First-principles data

Formula	Space group	System	Theory	Energy of formation [eV per atom]	measured
orthorhombic MgCu5Ga7	Imm2, #44	-	r²SCAN	-0.08	-
cubic HfTiW4	F-43m, #216	-	GGA-PBEsol	-0.05	-
Ce4Te3S4	C2	-	r²SCAN+rVV10	-1.98	-
monoclinic CaTi2F10	P21/m, #11	-	PBE0	-3.71	-
tetragonal Mg5Pd3	I4/mcm, #140	-	r²SCAN+rVV10	-0.51	-
orthorhombic NaSrSb	Pnma, #62	-	r²SCAN	-1.03	-
La2MgGa6	P-3m1	-	r²SCAN	-0.58	-
trigonal S	P3221, #154	-	r²SCAN+rVV10	0.02	S (monoclinic, P21/c): formation enthalpy 0.3 kJ/mol, or 0.00311 eV/atom (298 K)
monoclinic In12Sb3PO28	C2/m, #12	-	HSE	-1.57	-
CaCu5-type LaCu5	P6/mmm	-	r²SCAN	-0.14	formation enthalpy -75.7 kJ/mol (298 K)
orthorhombic Dy2(CN2)NCl	Cmmm, #65	-	r²SCAN+rVV10	-1.66	-
Pt6Si5	P21/m	-	r²SCAN+rVV10	-0.70	-
cubic MgZr3Tc2	Fd-3m, #227	-	r²SCAN	-0.08	-
monoclinic AgSn2Sb3	Cc, #9	-	r²SCAN+rVV10	0.06	-
Cu8Mg4Ge4PTe15	Cm	-	HSEsol	-0.34	-
half-Heusler MgCuSb	F-43m	-	r²SCAN	-0.34	-
Zr3N4	Cmcm	-	r²SCAN	-1.78	-
LiInTeSe	Cc	-	r²SCAN+rVV10	-0.88	-
cubic SmPd3Te4	Pm-3n, #223	-	r²SCAN	-0.68	-
tetragonal MnRuSn4	I422, #97	-	r²SCAN	-0.07	-
Ca3GaO	Pm-3m	-	r²SCAN+rVV10	-1.54	-
orthorhombic ZnSiAsP	I212121, #24	-	r²SCAN	-0.34	-
Sc3Fe8Al	R3m	-	r²SCAN	-0.15	-
hexagonal ScGaO3	P63cm, #185	-	HSE	-2.84	-
monoclinic Cu11In9	P2/m, #10	-	r²SCAN	-0.05	-
Y3C2	P-3m1	-	r²SCAN	-0.42	-
monoclinic CdSbBr	P21/m, #11	-	rev-vdW-DF2	-0.40	-
Sc8Ti9WB36	R-3m	-	r²SCAN	-1.00	-
Ce3AlN	Pm-3m	-	GGA-PBEsol	-0.73	-
rhombohedral In31SbO48	R3, #146	ISPIN = 1	r²SCANh	-1.80	-
Cs7NaPd4I24	Cm	-	HSEsol	-0.88	-
monoclinic Ca7GeRu16O48	Cm, #8	-	GGA-PBEsol	-1.44	-